First-principles data

Bi3 Ca2 Mg4 P1 in P3m1 | r²SCAN | calculated smallest direct gap 1.034 eV
HgTe (mercury telluride) in F-43m | PBE0 | calculated smallest direct gap 0.639 eV [measured: band gap = 0.0 eV (zincblende, 298 K, zero-gap, direct)]
wurtzite cadmium sulfide in P6_3mc | HSE | calculated smallest direct gap 2.283 eV [measured: band gap = 2.45 eV (298 K)]
Ba1 Ca1 Hf2 O6 in P4/mmm, with the lattice vectors of BaCaTi2O6 | r²SCAN | calculated smallest direct gap 4.417 eV